When a Zn atom (bonded to 4 O; 3.64 Å from the defect) at an O vacancy holding two H (charge 0; as two H on metals; the missing O was bonded to 3 In and 1 Zn; nearest metals Zn at 1.9 Å, In at 2.2 Å, In at 2.2 Å, In at 2.3 Å and Zn at 3.0 Å) in InGaZnO4 (amorphous) is calculated with r2SCAN meta-GGA (remark: not checked against measurements; a learned potential made the glass; with the core hole its sign may differ), the ΔE_B(Zn 1s, initial state) with respect to the pristine-film Zn average is 0.15 eV and the initial-state zinc 1s core-electron binding energy minus that of the same atom without the defect is 0.05 eV.